DFT results

Q: What does PBEsol on HSE06 geometries give for a scandium atom occupying a hafnium lattice site adjacent to a vacant oxygen site in monoclinic HfO2 (space group P21/c) (charge +2, spin 1/2, on the O site with 3 Hf at a mean 2.08 Å, about C1 symmetry, nucleus: Hf with 7 O at 2.04 to 2.31 Å, 2.31 Å from the atom with the most spin) (remark: the isotropic part lacks core polarization)?
A: The A_iso(¹⁷⁷Hf) is -12.1 MHz and the dipolar ¹⁷⁷Hf hyperfine coupling constant T (A∥ = a_iso + 2T) is -0.42 MHz.